Simulation summary

gas-phase dissociative ionization e⁻ + Te(NH2)(NEtMe) → Te(NEtMe)⁺ + NH2 + 2 e⁻
functional: PBE0-D3(BJ)//ωB97X-D3(BJ)
remark: not checked against measurements; a ground state's spin is unsure
thermochemical threshold energy at 0 K: 9.49 eV

the gas-phase ion-pair formation e⁻ + GeH3(SiH3) → GeH2(SiH3)⁺ + H⁻ + e⁻
functional: ωB97M-V//ωB97X-D3(BJ)
remark: not checked against measurements
thermochemical threshold energy at 0 K: 10.09 eV

gas-phase dissociative ionization e⁻ + YH(vinyl)2 → Y(vinyl)2⁺ + H + 2 e⁻
functional: r2SCAN-D4//ωB97X-D3(BJ)
remark: not checked against measurements
thermochemical threshold energy at 0 K: 8.28 eV

gas-phase dissociative ionization e⁻ + GeMe3(NC4H8) → GeMe3⁺ + NC4H8 + 2 e⁻, ligand: pyrrolidino
functional: PBE0-D3(BJ)//ωB97X-D3(BJ)
remark: not checked against measurements
thermochemical threshold energy at 0 K: 9.32 eV

electron-induced heterolytic cleavage of gas-phase ScCl into the Sc cation and the Cl anion
functional: ωB97M-V//ωB97X-D3(BJ)
remark: not checked against measurements; a ground state's spin is unsure; spin-contaminated
thermochemical threshold energy at 0 K: 7.41 eV

CClBr⁻ formation by electron attachment to gas-phase CCl2Br with loss of a neutral chlorine atom
functional: B2GP-PLYP-D3(BJ)//ωB97X-D3(BJ)
remark: not checked against measurements
thermochemical threshold energy at 0 K: 1.14 eV

gas-phase dissociative electron attachment e⁻ + PH(NMe2) → PH⁻ + NMe2
functional: r2SCAN-D4//ωB97X-D3(BJ)
remark: not checked against measurements
thermochemical threshold energy at 0 K: 1.76 eV

dissociative electron capture by gaseous SF2Br to give SFBr + F⁻
functional: r2SCAN-D4//ωB97X-D3(BJ)
remark: not checked against measurements
thermochemical threshold energy at 0 K: -0.80 eV

NbCl3⁻ formation by electron attachment to gas-phase NbOCl3 with loss of a neutral oxygen atom
functional: B2GP-PLYP-D3(BJ)//ωB97X-D3(BJ)
remark: not checked against measurements
thermochemical threshold energy at 0 K: 5.71 eV

gas-phase ion-pair formation e⁻ + GeMeCl2 → GeMeCl⁺ + Cl⁻ + e⁻
functional: CCSD(T)//ωB97X-D3(BJ)
remark: not checked against measurements
thermochemical threshold energy at 0 K: 7.90 eV

the gas-phase dissociative ionization e⁻ + BMe2(OiPr) → BMe(OiPr)⁺ + CH3 + 2 e⁻
functional: ωB97M-V//ωB97X-D3(BJ)
remark: not checked against measurements
thermochemical threshold energy at 0 K: 9.72 eV

the gas-phase dissociative electron attachment e⁻ + AlOBr → AlO + Br⁻
functional: ωB97M-V//ωB97X-D3(BJ)
remark: not checked against measurements
thermochemical threshold energy at 0 K: 0.40 eV

dipolar dissociation (DD) channel e⁻ + GeH2FCl → Cl⁻ + [GeH2F]⁺ + e⁻ (gas phase)
functional: B2GP-PLYP-D3(BJ)//ωB97X-D3(BJ)
remark: not checked against measurements
thermochemical threshold energy at 0 K: 8.87 eV

the gas-phase dissociative electron attachment e⁻ + PFCl2 → PCl2⁻ + F
functional: ωB97M-V//ωB97X-D3(BJ)
remark: not checked against measurements
thermochemical threshold energy at 0 K: 3.43 eV

gas-phase dissociative ionization e⁻ + Ir(allyl)(CO)3 → Ir(allyl)(CO)2⁺ + CO + 2 e⁻
functional: PBE0-D3(BJ)//ωB97X-D3(BJ)
remark: not checked against measurements
thermochemical threshold energy at 0 K: 9.00 eV

H-atom loss on electron ionization of gaseous CF3CHFCHF2 (products: CHF2CFCF3⁺ + H + 2 e⁻), parent molecule: 1,1,1,2,3,3-hexafluoropropane
functional: B2GP-PLYP-D3(BJ)//ωB97X-D3(BJ)
remark: this method's mean absolute error is over its lab check's limit
thermochemical threshold energy at 0 K: 14.01 eV

gas-phase dissociative ionization e⁻ + SiEtCl → SiEt + Cl⁺ + 2 e⁻
functional: CCSD(T)//ωB97X-D3(BJ)
remark: not checked against measurements
thermochemical threshold energy at 0 K: 17.41 eV

the gas-phase dissociative ionization e⁻ + Si2Me6 → SiMe2(SiMe3) + CH3⁺ + 2 e⁻
functional: r2SCAN-D4//ωB97X-D3(BJ)
remark: not checked against measurements
thermochemical threshold energy at 0 K: 13.57 eV

the gas-phase dissociative electron attachment e⁻ + AlMePh → AlMe + Ph⁻
functional: ωB97M-V//ωB97X-D3(BJ)
remark: not checked against measurements
thermochemical threshold energy at 0 K: 1.08 eV

gas-phase dissociative ionization e⁻ + 1-C4H8 → allyl⁺ + CH3 + 2 e⁻, parent molecule: 1-butene, allyl: allyl radical
functional: B2GP-PLYP-D3(BJ)//ωB97X-D3(BJ)
remark: this method's mean absolute error is over its lab check's limit
thermochemical threshold energy at 0 K: 11.06 eV

the gas-phase ion-pair formation e⁻ + GaMe2(CH2SiMe3) → GaMe2⁺ + CH2SiMe3⁻ + e⁻
functional: B2GP-PLYP-D3(BJ)//ωB97X-D3(BJ)
remark: not checked against measurements
thermochemical threshold energy at 0 K: 8.40 eV

MoO2Cl⁻ formation by electron attachment to gas-phase MoO2HCl with loss of a neutral hydrogen atom
functional: r2SCAN-D4//ωB97X-D3(BJ)
remark: not checked against measurements; a ground state's spin is unsure
thermochemical threshold energy at 0 K: 0.64 eV

reaction Al(NH2)3(g) + e⁻ → Al(NH2)2(g) + NH2⁺(g) + 2e⁻
functional: B2GP-PLYP-D3(BJ)//ωB97X-D3(BJ)
remark: not checked against measurements
thermochemical threshold energy at 0 K: 15.63 eV

gas-phase dissociative ionization e⁻ + AlMe(SMe) → AlMe + SMe⁺ + 2 e⁻
functional: CCSD(T)//ωB97X-D3(BJ)
remark: not checked against measurements
thermochemical threshold energy at 0 K: 11.50 eV

H-atom loss on electron ionization of gaseous AlH3(NH3) (products: AlH2(NH3)⁺ + H + 2 e⁻)
functional: ωB97M-V//ωB97X-D3(BJ)
remark: not checked against measurements
thermochemical threshold energy at 0 K: 9.21 eV

gas-phase dissociative electron attachment e⁻ + ZrCl4(NHMe2) → ZrCl3(NHMe2)⁻ + Cl
functional: B2GP-PLYP-D3(BJ)//ωB97X-D3(BJ)
remark: not checked against measurements; a ground state's spin is unsure
thermochemical threshold energy at 0 K: 4.10 eV

In(CF3)⁺ + CF3⁻ channel in the electron-impact ion-pair dissociation of gas-phase In(CF3)2
functional: B2GP-PLYP-D3(BJ)//ωB97X-D3(BJ)
remark: not checked against measurements
thermochemical threshold energy at 0 K: 7.10 eV

gas-phase ion-pair formation e⁻ + Ga(NEt2) → Ga⁻ + NEt2⁺ (rearranged) + e⁻
functional: B2GP-PLYP-D3(BJ)//ωB97X-D3(BJ)
remark: not checked against measurements; an atom's spin-orbit lowering may be too small
thermochemical threshold energy at 0 K: 8.08 eV

gas-phase dissociative ionization e⁻ + SiH3Me → SiH3 + CH3⁺ + 2 e⁻
functional: r2SCAN-D4//ωB97X-D3(BJ)
remark: not checked against measurements
thermochemical threshold energy at 0 K: 13.60 eV

gas-phase ion-pair formation e⁻ + IrCp(CO)(CNMe) → IrCp(CNMe)⁻ + CO⁺ + e⁻, CNMe: methyl isocyanide
functional: PBE0-D3(BJ)//ωB97X-D3(BJ)
remark: not checked against measurements
thermochemical threshold energy at 0 K: 15.77 eV

gas-phase dissociative electron attachment e⁻ + ScMe2(OH) → ScMe2⁻ + OH
functional: r2SCAN-D4//ωB97X-D3(BJ)
remark: not checked against measurements
thermochemical threshold energy at 0 K: 4.63 eV

gas-phase reaction e + GeHFCl2 → GeHFCl + Cl⁺ + 2e
functional: ωB97M-V//ωB97X-D3(BJ)
remark: not checked against measurements
thermochemical threshold energy at 0 K: 17.01 eV